DFT results

Si$_{4}$CSn$_{2}$Ge (space group #8) | PBEsol (remark: doubtful: the cell and its end members may not have kept one structure) | mixing enthalpy with respect to Cm Si$_{4}$CGe$_{3}$ and Cm Si$_{4}$CSn$_{3}$ 169.6 meV atom⁻¹